First-principles data

crystal, space group, lab value, theory, remark, result
rock-salt potassium iodide, -, "shear modulus 6.21 GPa, Young's modulus 15 GPa (polycrystal, 298 K), C11 27.1 GPa (cubic, single crystal, 300 K), C12 4.36 GPa (NaCl type, single crystal, 298 K, adiabatic), C44 3.7 GPa (rocksalt), Poisson's ratio 0.29 (NaCl structure, polycrystal, 298 K, Voigt-Reuss-Hill average of single-crystal constants, from single-crystal elastic constants)", AM05, -, shear modulus (Hill average) 5.70 GPa; Young's modulus (Hill average) 14.43 GPa; elastic constant C11 24.18 GPa; elastic constant C12 3.31 GPa; elastic constant C44 3.71 GPa; Poisson's ratio (Hill average) 0.266
BaMgZn2Ga2, "P-3m1, no. 164", -, SevenNet-0 (machine-learned potential), -, shear modulus (Hill average) 12.21 GPa; Young's modulus (Hill average) 33.24 GPa; elastic constant C11 65.26 GPa; elastic constant C12 37.16 GPa; elastic constant C13 27.65 GPa; elastic constant C33 50.71 GPa
Ti2Au2Al3Ga, "Fmmm, no. 69", -, PET-MAD-S 1.6 (machine-learned potential), -, shear modulus (Hill average) 55.67 GPa; Young's modulus (Hill average) 143.9 GPa; highest zone-centre vibration of the computed cell 347.3 cm⁻¹; energy of mixing from TiAuAl2 and TiAuGa2 in the P4/mmm structure 0.435 meV/atom; Poisson's ratio (Hill average) 0.292; longitudinal speed of sound in a polycrystal 4.721 km/s
Ti6CuTeSe, "P-6, no. 174", -, SevenNet-0 (machine-learned potential), -, shear modulus (Hill average) 27.75 GPa; Young's modulus (Hill average) 76.77 GPa; highest zone-centre vibration of the computed cell 234.2 cm⁻¹; energy of mixing from Ti6CuTe2 and Ti6CuSe2 in the P-62m structure 6.104 meV/atom; Poisson's ratio (Hill average) 0.383; longitudinal speed of sound in a polycrystal 4.926 km/s
CsK3Hf4Te8, R3m, -, PET-OMat-S (machine-learned potential), -, shear modulus (Hill average) 17.28 GPa; Young's modulus (Hill average) 43.95 GPa; elastic constant C11 52.66 GPa; elastic constant C12 17.72 GPa; elastic constant C13 23.11 GPa; elastic constant C33 56.89 GPa
Zr4Zn2ON, "Amm2, no. 38", -, MACE-MPA-0 (machine-learned potential), -, shear modulus (Hill average) 72.83 GPa; Young's modulus (Hill average) 188.3 GPa; highest zone-centre vibration of the computed cell 493.1 cm⁻¹; energy of mixing from Zr2ZnO and Zr2ZnN in the Cmcm structure -3.696 meV/atom; Poisson's ratio (Hill average) 0.293; longitudinal speed of sound in a polycrystal 5.993 km/s
KV2Br6, P-31m, -, SevenNet-0 (machine-learned potential), -, shear modulus (Hill average) 5.65 GPa; Young's modulus (Hill average) 15.11 GPa; elastic constant C11 29.06 GPa; elastic constant C12 14.66 GPa; elastic constant C13 10.41 GPa; elastic constant C33 16.92 GPa
Mn4Co8Zn3In, "Pm-3m, no. 221", -, MACE-MPA-0 (machine-learned potential), -, shear modulus (Hill average) 68.66 GPa; Young's modulus (Hill average) 179.2 GPa; highest zone-centre vibration of the computed cell 272.4 cm⁻¹; energy of mixing from MnCo2Zn and MnCo2In in the Fm-3m structure 11.61 meV/atom; Poisson's ratio (Hill average) 0.305
Co2Ge3O8, "C2/m, no. 12", -, PET-OMat-S (machine-learned potential), -, shear modulus (Hill average) 51.09 GPa; Young's modulus (Hill average) 137.1 GPa; Poisson's ratio (Hill average) 0.342; longitudinal speed of sound in a polycrystal 6.246 km/s; transverse speed of sound in a polycrystal 3.060 km/s; elastic Debye temperature 462.1 K
Ra2SH2, "I4/mmm, no. 139", -, vdW-DF2, -, shear modulus (Hill average) 11.54 GPa; Young's modulus (Hill average) 30.97 GPa; elastic constant C11 70.59 GPa; elastic constant C12 9.44 GPa; elastic constant C13 16.62 GPa; elastic constant C33 67.21 GPa
CoRhTe2Br2, "Pm, no. 6", -, r²SCAN+rVV10, -, shear modulus (Hill average) 18.01 GPa; Young's modulus (Hill average) 45.93 GPa; energy of mixing from CoTeBr and RhTeBr in the R3m structure 6.577 meV/atom; Poisson's ratio (Hill average) 0.275
In3GaAsSb3, "R3m, no. 160", -, SevenNet-l3i5 (machine-learned potential), -, shear modulus (Hill average) 15.01 GPa; Young's modulus (Hill average) 39.64 GPa; elastic constant C11 59.70 GPa; elastic constant C12 27.89 GPa; elastic constant C13 24.05 GPa; elastic constant C33 59.31 GPa
AgAl3In2Se8, P-4, -, PET-OMAD-S+D3(BJ) (machine-learned potential), -, shear modulus (Hill average) 19.62 GPa; Young's modulus (Hill average) 50.48 GPa; highest zone-centre vibration of the computed cell 398.1 cm⁻¹; energy of mixing from AgIn5Se8 and AgAl5Se8 in the P-42m structure -0.081 meV/atom; Poisson's ratio (Hill average) 0.287; longitudinal speed of sound in a polycrystal 3.580 km/s
Ba2CaAl2P4, "C2/m, no. 12", -, GGA-PBEsol, -, shear modulus (Hill average) 31.14 GPa; Young's modulus (Hill average) 77.57 GPa; Poisson's ratio (Hill average) 0.245
Ti8CuNi2Pt, "I4/mmm, no. 139", -, EAM (force field), -, shear modulus (Hill average) 32.12 GPa; Young's modulus (Hill average) 88.48 GPa; highest zone-centre vibration of the computed cell 288.1 cm⁻¹; Poisson's ratio (Hill average) 0.377; longitudinal speed of sound in a polycrystal 4.952 km/s; transverse speed of sound in a polycrystal 2.199 km/s
SnGeC4Si2, "I-4, no. 82", -, GGA-PBEsol, -, shear modulus (Hill average) 145.0 GPa; Young's modulus (Hill average) 346.7 GPa; elastic constant C11 322.9 GPa; elastic constant C12 122.3 GPa; elastic constant C13 125.2 GPa; elastic constant C33 319.0 GPa
La2ScTe2S2, I4/mmm, -, MACE-MPA-0 (machine-learned potential), -, shear modulus (Hill average) 32.69 GPa; Young's modulus (Hill average) 83.41 GPa; elastic constant C11 123.5 GPa; elastic constant C12 34.14 GPa; elastic constant C13 31.55 GPa; elastic constant C33 116.5 GPa
Ca6SeS5, "C2/m, no. 12", -, GGA-PBEsol, -, shear modulus (Hill average) 40.45 GPa; Young's modulus (Hill average) 98.99 GPa; Poisson's ratio (Hill average) 0.224; longitudinal speed of sound in a polycrystal 6.261 km/s; transverse speed of sound in a polycrystal 3.735 km/s; elastic Debye temperature 433.4 K
Ta5Nb3C8, "R-3m, no. 166", -, PET-OMat-S (machine-learned potential), -, shear modulus (Hill average) 174.2 GPa; Young's modulus (Hill average) 438.4 GPa; elastic constant C11 522.0 GPa; elastic constant C12 174.6 GPa; elastic constant C13 210.5 GPa; elastic constant C33 486.4 GPa
Y4Os2Ni2SiGe7, "Cm, no. 8", -, PET-OMat-S (machine-learned potential), -, shear modulus (Hill average) 26.50 GPa; Young's modulus (Hill average) 72.90 GPa; highest zone-centre vibration of the computed cell 354.3 cm⁻¹; energy of mixing from Y2OsNiGe4 and Y2OsNiSi4 in the Amm2 structure -8.855 meV/atom; Poisson's ratio (Hill average) 0.376; longitudinal speed of sound in a polycrystal 4.160 km/s
AgMnZrS4, "Imma, no. 74", -, MACE-MPA-0 (machine-learned potential), not the ground state, shear modulus (Hill average) 16.63 GPa; Young's modulus (Hill average) 46.12 GPa; highest zone-centre vibration of the computed cell 344.6 cm⁻¹; Poisson's ratio (Hill average) 0.387; longitudinal speed of sound in a polycrystal 4.584 km/s; transverse speed of sound in a polycrystal 1.972 km/s
ScNiPt3Au, R3m, -, MACE-MPA-0 (machine-learned potential), -, shear modulus (Hill average) 60.45 GPa; Young's modulus (Hill average) 161.7 GPa; highest zone-centre vibration of the computed cell 268.2 cm⁻¹; Poisson's ratio (Hill average) 0.337; longitudinal speed of sound in a polycrystal 4.051 km/s; transverse speed of sound in a polycrystal 2.008 km/s
Fe2PtNi, "R-3m, no. 166", -, MACE-MPA-0 (machine-learned potential), -, shear modulus (Hill average) 69.95 GPa; Young's modulus (Hill average) 187.1 GPa; elastic constant C11 318.5 GPa; elastic constant C12 144.9 GPa; elastic constant C13 120.5 GPa; elastic constant C33 317.1 GPa
CdHgZn6TeSe7, Cm, -, Stillinger-Weber (force field), -, shear modulus (Hill average) 29.67 GPa; Young's modulus (Hill average) 77.48 GPa; highest zone-centre vibration of the computed cell 323.0 cm⁻¹; energy of mixing from CdHgZn6Te8 and CdHgZn6Se8 in the Cm structure 7.428 meV/atom; Poisson's ratio (Hill average) 0.306; longitudinal speed of sound in a polycrystal 4.270 km/s